Relaxed structures from a DFT study of W substituting for Ru at the coincidence interface of RuAl(110) with Ti-terminated TiN(111)

They can include metastable forms and reference structures, such as a clean host or a free molecule. Learned potentials proposed many of the starting structures, and made any amorphous part.

A slab (Al78N63Ru77Ti84W, net moment 14.8 μB), relaxed in r2SCAN with the first 68 atoms held:
303
Lattice="-2.9827 8.4365 0 -17.8964 -4.2182 0 0 0 33.09" pbc="T T F"
N -14.542 -3.151 12.512
N -12.57 -0.913 12.497
N -15.535 -0.338 12.491
N -18.515 0.248 12.505
N -10.617 1.309 12.548
N -13.598 1.882 12.526
N -16.556 2.457 12.535
N -11.647 4.104 12.512
N -14.607 4.693 12.485
N -3.623 5.074 12.537
N -17.485 -2.55 12.551
N -9.612 -1.518 12.564
N -4.587 0.071 12.612
N -7.617 0.705 12.587
N -2.596 2.283 12.603
N -5.631 2.909 12.602
N -19.497 3.048 12.554
N -8.658 3.514 12.564
N -6.622 5.694 12.595
N -9.627 6.313 12.62
N -4.571 7.875 12.579
Ti -11.995 2.434 13.645
Ti -12.896 -2.577 13.671
Ti -15.791 -1.997 13.681
Ti -18.78 -1.41 13.663
Ti -7.98 -0.923 13.706
Ti -10.929 -0.317 13.71
Ti -13.887 0.222 13.735
Ti -16.855 0.752 13.744
Ti -19.837 1.321 13.712
Ti -8.972 1.828 13.741
Ti -14.958 3.036 13.662
Ti -3.946 3.429 13.73
Ti -17.883 3.623 13.701
Ti -20.792 4.231 13.72
Ti -12.997 5.222 13.688
Ti -4.922 6.165 13.694
Ti -7.95 6.827 13.738
Ti -2.849 0.608 13.771
Ti -5.904 1.201 13.764
Ti -7.011 4.033 13.758
Ti -10.038 4.619 13.76
Ru -15.47 -3.628 15.797
Ru -12.335 0.42 15.821
Ru -9.36 0.365 15.821
Ru -15.378 0.53 15.838
Ru -18.414 0.641 15.845
Ru -15.34 4.634 15.788
Ru -6.486 0.363 15.936
Ru -0.652 0.641 15.897
Ru -12.19 4.625 15.875
Ru -6.302 4.822 15.922
Ru -3.452 4.836 15.864
Al -13.932 -1.593 16.047
Ru -3.638 0.549 16
Ru -9.165 4.659 15.965
Al -10.859 -1.746 16.077
Al -17.003 -1.483 16.068
Al -13.752 2.548 16.07
Al -10.732 2.527 16.069
Al -7.798 2.546 16.138
Al -16.845 2.63 16.089
Al -2.088 2.718 16.123
Al -19.919 2.755 16.115
Al -7.808 -1.767 16.24
Al -4.996 2.647 16.172
Al -4.99 6.977 16.248
Al -7.888 6.814 16.363
Ti -17.89 -4.203 6.53
Ti -12.9 -2.585 6.5
Ti -15.892 -1.992 6.507
Ti -18.881 -1.392 6.531
Ti -7.923 -0.964 6.54
Ti -10.908 -0.364 6.515
Ti -13.898 0.227 6.501
Ti -16.889 0.819 6.508
Ti -19.877 1.419 6.528
Ti -8.919 1.845 6.538
Ti -11.9 2.446 6.516
Ti -14.89 3.041 6.504
Ti -17.882 3.633 6.511
Ti -9.914 4.658 6.54
Ti -12.895 5.257 6.516
Ti -4.96 6.248 6.549
Ti -2.974 0.623 6.55
Ti -5.944 1.236 6.554
Ti -3.969 3.437 6.551
Ti -6.941 4.049 6.556
Ti -7.931 6.863 6.555
N -16.224 -3.674 7.628
N -11.241 -2.048 7.623
N -14.229 -1.455 7.616
N -17.217 -0.86 7.63
N -9.254 0.166 7.648
N -12.239 0.762 7.623
N -15.227 1.355 7.615
N -18.213 1.952 7.63
N -10.25 2.979 7.647
N -13.235 3.575 7.621
N -16.222 4.166 7.615
N -11.243 5.792 7.647
N -6.275 -0.438 7.674
N -1.311 1.149 7.656
N -4.291 1.76 7.676
N -7.27 2.373 7.672
N -2.307 3.96 7.653
N -5.289 4.573 7.675
N -8.266 5.186 7.672
N -3.3 6.775 7.655
N -6.281 7.387 7.677
Ti -14.565 -3.139 8.822
Ti -17.542 -2.546 8.846
Ti -9.59 -1.515 8.845
Ti -12.573 -0.921 8.824
Ti -15.559 -0.326 8.828
Ti -18.543 0.272 8.846
Ti -10.585 1.295 8.847
Ti -13.57 1.888 8.825
Ti -16.552 2.482 8.828
Ti -19.532 3.083 8.848
Ti -11.586 4.111 8.85
Ti -14.569 4.705 8.826
Ti -4.623 0.087 8.899
Ti -7.605 0.695 8.877
Ti -2.628 2.278 8.875
Ti -5.613 2.892 8.889
Ti -8.599 3.507 8.881
Ti -3.628 5.095 8.871
Ti -6.613 5.707 8.885
Ti -9.594 6.317 8.873
Ti -4.621 7.908 8.875
N -12.906 -2.599 10.071
N -15.878 -2.01 10.081
N -18.864 -1.41 10.102
N -7.937 -0.977 10.124
N -10.921 -0.377 10.089
N -13.901 0.212 10.071
N -2.961 0.61 10.137
N -16.877 0.803 10.078
N -5.95 1.226 10.148
N -19.859 1.403 10.101
N -8.936 1.835 10.118
N -11.922 2.432 10.083
N -14.905 3.019 10.069
N -3.962 3.417 10.127
N -17.876 3.614 10.081
N -6.954 4.036 10.137
N -20.851 4.217 10.105
N -9.934 4.65 10.119
N -12.913 5.25 10.086
N -4.95 6.237 10.128
N -7.938 6.85 10.146
Ti -16.206 -3.687 11.349
Ti -11.242 -2.051 11.326
Ti -14.215 -1.462 11.312
Ti -17.205 -0.879 11.325
Ti -12.261 0.762 11.334
Ti -15.223 1.345 11.343
Ti -10.28 2.971 11.347
Ti -13.266 3.564 11.31
Ti -16.227 4.158 11.315
Ti -6.28 -0.448 11.389
Ti -9.279 0.17 11.362
Ti -1.287 1.131 11.378
Ti -4.27 1.754 11.418
Ti -18.197 1.917 11.35
Ti -7.277 2.36 11.392
Ti -2.309 3.938 11.36
Ti -5.304 4.562 11.386
Ti -8.296 5.195 11.406
Ti -11.267 5.785 11.373
Ti -3.272 6.752 11.365
Ti -6.266 7.378 11.399
Al -16.868 4.732 18.048
Al -16.903 -3.654 18.095
Ru -15.398 -1.58 18.087
Ru -12.373 -1.641 18.074
Ru -18.389 -1.537 18.128
Al -10.865 0.449 18.07
Al -16.883 0.544 18.08
Al -13.862 0.482 18.06
Ru -15.35 2.601 18.099
Ru -12.34 2.56 18.107
Ru -9.369 2.568 18.143
Ru -18.371 2.664 18.113
Al -13.845 4.671 18.061
Al -10.842 4.655 18.15
Al -1.969 4.785 18.109
Ru -9.387 -1.674 18.151
Al -7.92 0.463 18.153
Al -4.969 0.513 18.222
Al -1.986 0.568 18.177
Ru -6.42 2.605 18.178
Ru -3.457 2.657 18.172
Al -7.854 4.7 18.208
Al -4.91 4.752 18.171
Ru -3.454 6.898 18.183
Ru -9.395 6.783 18.278
Ru -6.408 6.865 18.283
Al -16.881 -1.581 20.226
Al -13.853 -1.608 20.171
Al -10.901 -1.629 20.237
Ru -18.359 0.535 20.234
Ru -15.367 0.507 20.203
Ru -12.373 0.488 20.202
Ru -9.41 0.478 20.242
Al -16.866 2.622 20.227
Al -13.868 2.595 20.219
Al -10.877 2.592 20.248
Ru -18.351 4.748 20.201
Ru -15.365 4.708 20.191
Ru -12.387 4.69 20.226
Al -7.939 -1.631 20.313
Ru -6.44 0.489 20.287
Ru -3.441 0.527 20.296
Ru -0.454 0.537 20.257
Al -19.839 2.643 20.275
Al -7.91 2.599 20.288
Al -4.956 2.621 20.265
Al -1.937 2.64 20.267
Ru -9.392 4.699 20.278
Ru -6.404 4.729 20.291
Ru -3.43 4.744 20.264
Al -4.9 6.856 20.346
Al -7.904 6.832 20.361
Ru -15.311 -1.599 22.267
Ru -12.389 -1.613 22.346
Al -16.864 0.51 22.34
Al -13.866 0.514 22.32
Al -10.9 0.496 22.344
Ru -15.371 2.606 22.334
Ru -12.378 2.607 22.34
Ru -3.491 2.623 22.324
Al -16.854 4.706 22.328
Al -13.887 4.707 22.325
Al -16.853 -3.697 22.355
Ru -18.349 -1.59 22.379
Ru -9.425 -1.619 22.383
Al -7.926 0.493 22.378
Al -4.942 0.494 22.393
Al -1.928 0.519 22.392
Ru -18.353 2.609 22.385
Ru -9.4 2.607 22.384
Ru -6.422 2.615 22.408
Al -10.903 4.711 22.352
Al -7.904 4.725 22.387
Al -1.934 4.733 22.383
Al -4.919 4.751 22.4
Ru -9.42 6.82 22.407
Ru -6.409 6.844 22.424
Ru -3.411 6.863 22.43
Al -16.656 -1.602 24.262
Al -2.136 2.62 24.297
Ru -15.36 0.52 24.444
Ru -12.393 0.505 24.435
Al -13.868 2.617 24.423
Ru -15.366 4.715 24.432
Ru -12.389 4.721 24.441
Al -13.872 -1.611 24.464
Al -10.917 -1.606 24.483
Al -7.923 -1.605 24.49
Ru -9.414 0.5 24.462
Ru -6.425 0.501 24.479
Ru -3.44 0.496 24.495
Al -19.826 2.615 24.534
Al -16.854 2.605 24.465
Al -10.904 2.606 24.463
Al -7.909 2.609 24.511
Al -4.929 2.62 24.519
Ru -18.349 4.708 24.459
Ru -9.417 4.711 24.464
Ru -6.422 4.724 24.485
Ru -3.424 4.746 24.497
Al -7.926 6.824 24.493
Al -4.921 6.844 24.521
Ru -18.337 0.311 24.677
Ru -0.449 0.707 24.686
W -18.332 -1.6 26.281
Al -13.881 0.478 26.531
Al -10.925 0.496 26.538
Ru -12.406 2.618 26.549
Ru -15.288 2.675 26.549
Al -16.854 4.74 26.543
Al -10.91 4.726 26.542
Al -13.856 4.775 26.526
Ru -15.534 -1.615 26.562
Ru -12.418 -1.606 26.57
Ru -9.404 -1.586 26.572
Al -7.912 0.513 26.556
Al -4.928 0.527 26.571
Al -16.687 0.632 26.639
Ru -18.271 2.582 26.589
Ru -9.435 2.596 26.576
Ru -6.403 2.615 26.605
Ru -3.255 2.63 26.6
Al -7.952 4.68 26.557
Al -4.921 4.708 26.582
Ru -9.409 6.829 26.585
Ru -6.488 6.774 26.601
Ru -3.483 6.869 26.613
Al -16.734 -3.866 26.661
Al -2.093 0.382 26.665
Al -2.037 4.876 26.673
